Ge3Bi2Se3Te3 (C2/m); PBE; volumetric mass density: 6.422 g/cm3; average nearest-neighbor distance ⟨d_NN⟩: 2.869 angstrom; cell parameter a: 13.09 angstrom; unit cell dimension b: 6.070 angstrom; lattice parameter c: 8.534 angstrom; interaxial angle β in the conventional cell: 106.8 deg
Ru₃PtNiSi₅ (P4mm); PBE; volumetric mass density: 9.036 g/cm3; average nearest-neighbor distance ⟨d_NN⟩: 2.526 angstrom; cell parameter a: 2.959 angstrom; lattice parameter c: 14.64 angstrom; mean distance between the Ru site and its first-shell neighbors: 2.620 angstrom
MgSn₂TeO₆ (Fm-3m); r2SCAN; volumetric mass density: 6.443 g/cm3; average nearest-neighbor distance ⟨d_NN⟩: 2.107 angstrom; cell parameter a: 7.939 angstrom; ⟨d_NN⟩ (Sn site, 12-fold coordination): 2.808 angstrom
Hf2NbCN2 (Immm); PBEsol; volumetric mass density: 11.99 g/cm3; average nearest-neighbor distance ⟨d_NN⟩: 2.224 angstrom; cell parameter a: 3.182 angstrom; unit cell dimension b: 4.447 angstrom; lattice parameter c: 9.589 angstrom; ⟨d_NN⟩ (Hf site, 6-fold coordination): 2.237 angstrom
HgCdSeTe (R3m); PBEsol; volumetric mass density: 8.685 g/cm3; average nearest-neighbor distance ⟨d_NN⟩: 2.875 angstrom; cell parameter a: 4.101 angstrom; lattice parameter c: 20.46 angstrom; ⟨d_NN⟩ (Cd site, 6-fold coordination): 2.898 angstrom
Mg₆AuSb (Amm2); r2SCAN; volumetric mass density: 4.415 g/cm3; average nearest-neighbor distance ⟨d_NN⟩: 2.859 angstrom; cell parameter a: 4.982 angstrom; unit cell dimension b: 6.118 angstrom; lattice parameter c: 11.46 angstrom; ⟨d_NN⟩ (Au site, 8-fold coordination): 2.892 angstrom
KMgNdHg (F-43m); PBEsol; volumetric mass density: 5.537 g/cm3; average nearest-neighbor distance ⟨d_NN⟩: 3.413 angstrom; cell parameter a: 7.882 angstrom; ⟨d_NN⟩ (K site, 8-fold coordination): 3.413 angstrom
Ti₂IrNiSi₂ (P2₁/m); PBE; volumetric mass density: 7.979 g/cm3; average nearest-neighbor distance ⟨d_NN⟩: 2.433 angstrom; cell parameter a: 6.231 angstrom; unit cell dimension b: 3.757 angstrom; lattice parameter c: 7.162 angstrom; interaxial angle β in the conventional cell: 90.40 deg
PdCoNi₂ (F-43m); PBEsol; volumetric mass density: 9.970 g/cm3; average nearest-neighbor distance ⟨d_NN⟩: 2.482 angstrom; cell parameter a: 5.732 angstrom; ⟨d_NN⟩ (Pd site, 8-fold coordination): 2.482 angstrom
CaTaFe₄ (F-43m), ε_biax = +3% in the (001) plane; PBEsol; volumetric mass density: 8.818 g/cm3; average nearest-neighbor distance ⟨d_NN⟩: 2.535 angstrom; shortest Fe–X distance (X in the first shell): 2.407 angstrom; longest Fe bond length in the first coordination shell: 2.526 angstrom; strain along the (001) plane normal: -3.383 %
half-Heusler MnCoSb (F-43m); PBE; volumetric mass density: 7.944 g/cm3; average nearest-neighbor distance ⟨d_NN⟩: 2.520 angstrom; cell parameter a: 5.819 angstrom; ⟨d_NN⟩ (Co site, 8-fold coordination): 2.520 angstrom; vs measured: a = 5.9 Å (cubic fluorite-like)
HfSiCSn (P3m1); PBE; volumetric mass density: 7.334 g/cm3; average nearest-neighbor distance ⟨d_NN⟩: 2.289 angstrom; cell parameter a: 3.353 angstrom; lattice parameter c: 15.69 angstrom; mean distance between the Hf site and its first-shell neighbors: 2.820 angstrom
InSc4N5 (R-3m); PBE; volumetric mass density: 5.137 g/cm3; average nearest-neighbor distance ⟨d_NN⟩: 2.264 angstrom; cell parameter a: 3.226 angstrom; lattice parameter c: 39.23 angstrom; ⟨d_NN⟩ (In site, 6-fold coordination): 2.326 angstrom
TiNbC2 (Imma); r2SCAN; volumetric mass density: 6.373 g/cm3; average nearest-neighbor distance ⟨d_NN⟩: 2.198 angstrom; cell parameter a: 6.240 angstrom; unit cell dimension b: 8.829 angstrom; lattice parameter c: 6.236 angstrom
HfGeO4 (R-3m); r2SCAN; volumetric mass density: 3.477 g/cm3; average nearest-neighbor distance ⟨d_NN⟩: 1.779 angstrom; cell parameter a: 5.988 angstrom; lattice parameter c: 29.09 angstrom; ⟨d_NN⟩ (Hf site, 4-fold coordination): 1.925 angstrom
Ag2S (P212121); r2SCAN; volumetric mass density: 7.506 g/cm3; average nearest-neighbor distance ⟨d_NN⟩: 2.572 angstrom; cell parameter a: 4.331 angstrom; unit cell dimension b: 6.916 angstrom; lattice parameter c: 7.320 angstrom; minimum distance from Ag to any other atom: 2.552 angstrom; vs measured: Ag2S (beta): density 7.32 g/cm³ (298 K)
cristobalite-type BPO₄; PBE; volumetric mass density: 2.656 g/cm3; average nearest-neighbor distance ⟨d_NN⟩: 1.485 angstrom; cell parameter a: 4.440 angstrom; lattice parameter c: 6.711 angstrom; ⟨d_NN⟩ (B site, 4-fold coordination): 1.473 angstrom; vs measured: density 2.802 g/cm³ (high-cristobalite type, X-ray density), a = 4.338, c = 6.651 Å (tetragonal, hydrothermally grown)
Li₂TaSbO₆ (R-3); PBE; volumetric mass density: 6.343 g/cm3; average nearest-neighbor distance ⟨d_NN⟩: 1.982 angstrom; cell parameter a: 5.214 angstrom; lattice parameter c: 13.77 angstrom; ⟨d_NN⟩ (Sb site, 6-fold coordination): 2.003 angstrom
TiReFeIr (P4mm); LDA; volumetric mass density: 15.09 g/cm3; average nearest-neighbor distance ⟨d_NN⟩: 2.494 angstrom; cell parameter a: 2.894 angstrom; lattice parameter c: 6.332 angstrom; ⟨d_NN⟩ (Ir site, 14-fold coordination): 2.795 angstrom
In₅P₃As₂ (R3m); PBE; volumetric mass density: 4.899 g/cm3; average nearest-neighbor distance ⟨d_NN⟩: 2.600 angstrom; cell parameter a: 4.278 angstrom; lattice parameter c: 52.41 angstrom; ⟨d_NN⟩ (In site, 4-fold coordination): 2.620 angstrom
In3AlN4 (Pm); PBE; volumetric mass density: 6.093 g/cm3; average nearest-neighbor distance ⟨d_NN⟩: 2.039 angstrom; cell parameter a: 5.610 angstrom; unit cell dimension b: 3.449 angstrom; lattice parameter c: 6.021 angstrom; interaxial angle β in the conventional cell: 90.22 deg
Al₄NAsSb₂ (R3m); LDA; volumetric mass density: 4.154 g/cm3; average nearest-neighbor distance ⟨d_NN⟩: 2.301 angstrom; cell parameter a: 3.919 angstrom; lattice parameter c: 39.70 angstrom; mean distance between the Al site and its first-shell neighbors: 2.393 angstrom
InGa3AlAs5 (C2), C2 order with 40% unlike pairs; PBEsol; volumetric mass density: 5.069 g/cm3; average nearest-neighbor distance ⟨d_NN⟩: 2.473 angstrom; cell parameter a: 5.752 angstrom; unit cell dimension b: 28.70 angstrom; lattice parameter c: 5.760 angstrom; interaxial angle β in the conventional cell: 90.02 deg
In₅NP₃As (Cc), ordered, space group Cc, 42% unlike pairs; PBE; volumetric mass density: 5.105 g/cm3; average nearest-neighbor distance ⟨d_NN⟩: 2.439 angstrom; cell parameter a: 7.100 angstrom; unit cell dimension b: 20.67 angstrom; lattice parameter c: 7.100 angstrom; interaxial angle β in the conventional cell: 109.3 deg